Computed values

formula; case; functional; remark; quadrupole coupling eQVzz/h of ⁴⁷Ti [MHz]
anatase (TiO2); Co at the Ti position (Co_{Ti}), charge -2, spin 3/2, about C2 symmetry, nucleus: Ti with 6 O at 1.83 to 2.00 Å, 3.76 Å from the atom with the most spin, mean of 2 alike; DD-PBE0 on HSE06 geometries; not checked against measurements; -23.3